{"formula": "CdZn5S2SeTe3", "sg": "Cm", "xc": "revPBE0", "computed band-gap energy [eV]": 2.5}
{"formula": "intermetallic Ni3Cu2Ga (100) surface", "sg": "Cmmm", "case": "5.5 Å thick film", "xc": "HSEsol+SOC", "computed band-gap energy [eV]": 0.0}